Simulation summary

crystal & system & method & remark & result \\
\hline
short-circuited bottom SrRuO3(001) (SrO-terminated) / tetragonal P4mm PbTiO3(001) / top Au(001) capacitor & 17 cation layers ending in TiO2, cubic perovskite SrRuO3 and fcc Au coherently strained to the film, ideal abrupt interfaces, single-domain, P ↓ & RPBE on r2SCAN+rVV10 geometries & not checked against measurements; the top electrode is strained by up to 5.7%; sensitive to the k-mesh; carriers spilled into the film in r2SCAN+rVV10, so barriers and fields reflect a pinned band edge, not the interface & out-of-plane electric field in the film (negative when opposite to the polarization) -3.5 MV/cm \\
shorted FeCAP made of (001)-oriented Pca21 Hf0.5Zr0.5O2 and Mo(110) electrodes & monodomain layer 8 cation planes thick, ordered cation sublattice, abrupt junctions, bcc Mo strained to be commensurate with the layer, P measured from cubic fluorite, N-rich upper interface (1/2 extra per outermost cation), polarized away from it & r2SCAN+rVV10 & not checked against measurements & out-of-plane electric field in the film (negative when opposite to the polarization) 0.9 MV/cm \\
shorted FeCAP made of (001)-oriented Pca21 ZrO2 and Mo(110) electrodes & 8 cation planes thick, bcc Mo strained to fit the film, abrupt single-domain model, polarization counted from cubic fluorite, with 1 O added for each outermost cation at its top interface, polarized toward the top interface & TASK on r2SCAN+rVV10 geometries & not checked against measurements & out-of-plane electric field in the film (negative when opposite to the polarization) 0.2 MV/cm \\
a shorted capacitor of polar (Pca21) Hf0.5Zr0.5O2 (001) between RuAl(110) electrodes & 8 cation planes thick, ordered alloy, CsCl-type RuAl strained to fit the film, abrupt single-domain model, polarization counted from cubic fluorite, with 1/2 H added for each outermost cation at its top interface, polarized away from the top interface & TASK on r2SCAN+rVV10 geometries & not checked against measurements & out-of-plane electric field in the film (negative when opposite to the polarization) 1.4 MV/cm \\
metal–ferroelectric–metal stack (P4mm BaTiO3 (001) film, RhAl (001) electrodes with Rh termination, short-circuited) & monodomain ferroelectric of 17 cation planes with TiO2 terminations, CsCl-type RhAl epitaxially strained to it, atomically sharp interfaces & PBEsol in Quantum ESPRESSO on r2SCAN+rVV10 geometries & not checked against measurements; the electrode is strained by up to 5.7%; carriers spilled into the film in r2SCAN+rVV10, so barriers and fields reflect a pinned band edge, not the interface & out-of-plane electric field in the film (negative when opposite to the polarization) -1.4 MV/cm \\
a shorted capacitor of polar (Pca21) Hf0.5Zr0.5O2 (001) between Ir(110) electrodes & 8 cation planes thick, ordered alloy, fcc Ir strained to fit the film, abrupt single-domain model, polarization counted from cubic fluorite & r2SCAN+rVV10 & not checked against measurements & out-of-plane electric field in the film (negative when opposite to the polarization) 2.0 MV/cm \\
short-circuited Pt/BaTiO3/Pt heterostructure (tetragonal P4mm film, all layers (001)-oriented) & 17 cation planes thick, ending in TiO2, fcc Pt strained to fit the film, abrupt single-domain model, with Sn in place of all the outermost cations at its top interface, polarized toward the top interface, reached by spontaneous reversal from the opposite polarity & LDA on r2SCAN+rVV10 geometries & not checked against measurements & out-of-plane electric field in the film (negative when opposite to the polarization) 2.9 MV/cm \\
shorted Hf0.5Zr0.5O2-based FeCAP (Pca21 phase, (111) orientation) with Rh(111) electrodes & 6 cation planes thick, ordered alloy, fcc Rh strained to fit the film, abrupt single-domain model, polarization counted from cubic fluorite, with 1 O removed for each outermost cation at its top interface, polarized toward the top interface & LDA on r2SCAN+rVV10 geometries & not checked against measurements & out-of-plane electric field in the film (negative when opposite to the polarization) -3.3 MV/cm \\
shorted capacitor of monoclinic (P21/c) Hf0.5Zr0.5O2 (001) between Ni(001) electrodes & 8 cation planes thick, ordered alloy, clamped to the polar phase's lattice, twofold axis a along the polar phase's long axis, fcc Ni strained to fit the film, abrupt single-domain model & RPBE on r2SCAN+rVV10 geometries & not checked against measurements & magnitude of the film's internal electric field along the surface normal 0.0 MV/cm \\
(001)-oriented tetragonal PbZr0.5Ti0.5O3 film (P4mm) sandwiched between shorted oxygen-terminated IrO2(101) electrodes & 11 cation planes thick, ending in (Zr,Ti)O2, ordered alloy, rutile IrO2 strained to fit the film, abrupt single-domain model & PBEsol on r2SCAN+rVV10 geometries & not checked against measurements; the electrode is strained by up to 5.9%; an electrode reconstructed & out-of-plane electric field in the film (negative when opposite to the polarization) -5.0 MV/cm \\
a shorted capacitor of tetragonal (P4mm) PbTiO3 (001) between Ag(001) electrodes & 16 cation planes thick, ending in TiO2 below and PbO above, fcc Ag strained to fit the film, abrupt single-domain model, polarized toward the top interface, reached by spontaneous reversal from the opposite polarity & RPBE on r2SCAN+rVV10 geometries & not checked against measurements; the electrode is strained by up to 5.0%; sensitive to the k-mesh; a band edge is near the Fermi level in r2SCAN+rVV10, so carriers may spill into the film & out-of-plane electric field in the film (negative when opposite to the polarization) -2.8 MV/cm \\
shorted FeCAP made of (001)-oriented Pca21 Hf0.5Zr0.5O2 and W(110) electrodes & 8 cation planes thick, ordered alloy, bcc W strained to fit the film, single domain, polarization counted from cubic fluorite, with Sn in place of all the outermost cations at its top interface, polarized away from the top interface & r2SCAN+rVV10 & not checked against measurements; an interface reacted & out-of-plane electric field in the film (negative when opposite to the polarization) -1.2 MV/cm \\
metal–ferroelectric–metal stack (P4mm PbZr0.5Ti0.5O3 (001) film, TiN (001) electrodes, short-circuited) & 17 cation planes thick, ending in PbO, ordered alloy, rock-salt TiN strained to fit the film, abrupt single-domain model & r2SCAN+rVV10 & not checked against measurements; the electrode is strained by up to 5.5%; sensitive to spin; a band edge is near the Fermi level in r2SCAN+rVV10, so carriers may spill into the film & out-of-plane electric field in the film (negative when opposite to the polarization) 1.8 MV/cm \\
(001)-oriented polar orthorhombic Hf0.5Zr0.5O2 (space group Pca2_1) between short-circuited titanium-terminated TiN(111) electrodes & 8 cation planes thick, ordered alloy, rock-salt TiN strained to fit the film, abrupt single-domain model, polarization counted from cubic fluorite, with 1 O added for each outermost cation at its top interface, polarized away from the top interface & TASK on r2SCAN+rVV10 geometries & not checked against measurements; the film became distorted at an interface & out-of-plane electric field in the film (negative when opposite to the polarization) -7.4 MV/cm \\
a shorted capacitor of tetragonal (P4mm) PbTiO3 (001) between VN(001) electrodes & 16 cation planes thick, ending in TiO2 below and PbO above, rock-salt VN strained to fit the film, abrupt single-domain model, polarized away from the top interface & RPBE on r2SCAN+rVV10 geometries & not checked against measurements; the electrode is strained by up to 5.3%; sensitive to the k-mesh; carriers spilled into the film in r2SCAN+rVV10, so barriers and fields reflect a pinned band edge, not the interface & out-of-plane electric field in the film (negative when opposite to the polarization) -0.3 MV/cm \\
short-circuited Rh/BaTiO3/Rh heterostructure (tetragonal P4mm film, all layers (001)-oriented) & 17 cation planes thick, BaO-terminated, fcc Rh electrodes strained to the film, abrupt single-domain model & self-consistent HSE06 on r2SCAN+rVV10 geometries & not checked against measurements; a hybrid is unreliable in the metal & out-of-plane electric field in the film (negative when opposite to the polarization) 1.2 MV/cm \\